Computed values

Within rVV10, a two-dimensional (2D) nanosheet of Te2Se (R3m) (4 ML) is found to have a cleavage energy Ecl of 0.50 J m⁻².
Within r²SCAN+rVV10, a two-dimensional (2D) nanosheet of Ni3GeTe2 (P63/mmc) (1L nanosheet) is found to have a cleavage energy Ecl of 0.48 J m⁻².